Calculated properties

the phenacite-type trigermanium tetranitride(0001) surface (film thickness 7.7 Å) was studied in PBE+D3(BJ), where its calculated minimum direct band gap equals 0.942 eV.
Within PBE0@PBE, a sheet of SnPtS2Se2 (P2/m) (2 layers) is found to have a calculated minimum direct band gap of 2.387 eV.